Calculated properties

an extra Ni atom in amorphous La2Hf2O7, charge -1, mean over cells' lowest sites by r2SCAN (remark: this method missed its lab check; a learned potential made the glass) → NN distance around Ni 1.94 Å